crystal, symmetry, functional, spectral bandwidth of optical hyperbolicity [eV], chroma, L* value, red–green coordinate a*, b* (yellowness/blueness), smallest principal value of ħω_p [eV]
monoclinic IrPd2Te4, P2/m, r²SCAN+rVV10, 0.00, 3, 77, 0.00, 3, 2.92
hexagonal GaLiZn, P-6m2, DFT-r2SCAN, 0.00, 4, 83, 1, -4, 6.34
tetragonal Ca2SbTl5, P4/mmm, DFT-r2SCAN, 0.00, 1, 89, 0.00, 1, 6.28
Mg2Hg2In, I4mm, DFT-r2SCAN, 0.00, 1, 95, 0.00, 1, 8.08
NbCoB, Pnma, DFT-r2SCAN, 0.00, 5, 79, 1, 4, 3.13
hexagonal AgBaNa, P-6m2, DFT-r2SCAN, 0.00, 18, 84, 2, 18, 2.76
SrSnSb2, P4/mmm, r²SCAN+rVV10, 0.00, 3, 91, -1, 3, 5.09
Sr2CaGa6, P6/mmm, DFT-r2SCAN, 0.00, 16, 74, 7, 14, 2.86